First-principles data

Within DD-RSH-CAM, a P-for-Ta substitution (P<sub>Ta</sub>) in LiNbO3-type LiTaO<sub>3</sub> (remark: the carriers may be the host's own; a charge may not be stable) is found to have a charge-state transition level (4+/2+) referenced to the VBM of 2.57 eV and a charge-state transition level (4+/2+) under the CBM of 3.97 eV.